Calculated properties

compound  symmetry  system  functional  remark  formation energy [eV]
cuprite-type disilver oxide  -  neutral Ag vacancy, supercell of 48 atoms, under oxygen-rich conditions  r2SCAN+D3(BJ)-ATM  -  0.79
V₂Hf₂GeSi  P4mm  neutral Ge on the Si site, relative to the pure elements, supercell of 24 atoms  r2SCAN+SOC  doubtful: it includes the strain energy of another functional's geometry  0.32